Computed values

Compound & Method & Remark & Result \\
\hline
amorphous Ge–As–Te (18 at.% Ge, 30 at.% As and 52 at.% Te) & r²SCAN+rVV10 & a learned potential made the glass & harmonic heat capacity (500 K) 0.241 J/(g K); harmonic heat capacity (600 K) 0.242 J/(g K) \\
amorphous Hf59Al34Ti7 oxide & r²SCAN+rVV10 & a learned potential made the glass & harmonic heat capacity (100 K) 0.131 J/(g K); harmonic heat capacity (150 K) 0.203 J/(g K); harmonic heat capacity (200 K) 0.263 J/(g K); harmonic heat capacity (250 K) 0.310 J/(g K); harmonic heat capacity (300 K) 0.345 J/(g K); harmonic heat capacity (400 K) 0.392 J/(g K) \\
Co–Nb–B glass (65 at.% Co, 6 at.% Nb and 29 at.% B) & DFT (r2SCAN) & a learned potential made the glass & harmonic heat capacity (100 K) 0.208 J/(g K); harmonic heat capacity (150 K) 0.306 J/(g K); harmonic heat capacity (200 K) 0.370 J/(g K); harmonic heat capacity (250 K) 0.412 J/(g K); harmonic heat capacity (300 K) 0.440 J/(g K); harmonic heat capacity (400 K) 0.474 J/(g K) \\
amorphous HfLaTaO$_x$ (Hf:La:Ta = 58:23:19) & r²SCAN+rVV10 & a learned potential made the glass & harmonic heat capacity (500 K) 0.331 J/(g K); harmonic heat capacity (600 K) 0.342 J/(g K) \\
Zr–Ir–Si–P glass (56 at.% Zr, 14 at.% Ir, 5 at.% Si and 25 at.% P) & DFT (r2SCAN) & a learned potential made the glass & harmonic heat capacity (100 K) 0.168 J/(g K); harmonic heat capacity (150 K) 0.216 J/(g K); harmonic heat capacity (200 K) 0.241 J/(g K); harmonic heat capacity (250 K) 0.256 J/(g K); harmonic heat capacity (300 K) 0.264 J/(g K); harmonic heat capacity (400 K) 0.273 J/(g K) \\
amorphous P–Se–S (5 at.% P, 68 at.% Se and 27 at.% S) & r²SCAN+rVV10 & a learned potential made the glass & harmonic heat capacity (100 K) 0.255 J/(g K); harmonic heat capacity (150 K) 0.305 J/(g K); harmonic heat capacity (200 K) 0.334 J/(g K); harmonic heat capacity (250 K) 0.351 J/(g K); harmonic heat capacity (300 K) 0.361 J/(g K); harmonic heat capacity (400 K) 0.373 J/(g K) \\
Ni–Pt–P glass (44 at.% Ni, 31 at.% Pt and 25 at.% P) & DFT (r2SCAN) & a learned potential made the glass & harmonic heat capacity (100 K) 0.156 J/(g K); harmonic heat capacity (150 K) 0.198 J/(g K); harmonic heat capacity (200 K) 0.221 J/(g K); harmonic heat capacity (250 K) 0.235 J/(g K); harmonic heat capacity (300 K) 0.243 J/(g K); harmonic heat capacity (400 K) 0.252 J/(g K) \\
Fe–Co–B glass (44 at.% Fe, 24 at.% Co and 32 at.% B) & DFT (r2SCAN) & a learned potential made the glass & harmonic heat capacity (500 K) 0.546 J/(g K); harmonic heat capacity (600 K) 0.559 J/(g K) \\
Fe–Sc–B glass (68 at.% Fe, 7 at.% Sc and 25 at.% B) & DFT (r2SCAN) & a learned potential made the glass & harmonic heat capacity (100 K) 0.235 J/(g K); harmonic heat capacity (150 K) 0.342 J/(g K); harmonic heat capacity (200 K) 0.408 J/(g K); harmonic heat capacity (250 K) 0.451 J/(g K); harmonic heat capacity (300 K) 0.480 J/(g K); harmonic heat capacity (400 K) 0.514 J/(g K) \\
amorphous Ge–Se (44 at.% Ge and 56 at.% Se) & r²SCAN+rVV10 & a learned potential made the glass & harmonic heat capacity (500 K) 0.321 J/(g K); harmonic heat capacity (600 K) 0.323 J/(g K) \\
Co–Fe–B glass (64 at.% Co, 19 at.% Fe and 17 at.% B) & DFT (r2SCAN) & a learned potential made the glass; some cells are partly ordered & harmonic heat capacity (500 K) 0.472 J/(g K); harmonic heat capacity (600 K) 0.479 J/(g K) \\
amorphous In-Sn-Ga-O (cation ratio In:Sn:Ga = 48:45:7) & r²SCAN+rVV10 & a learned potential made the glass & harmonic heat capacity (500 K) 0.434 J/(g K); harmonic heat capacity (600 K) 0.447 J/(g K) \\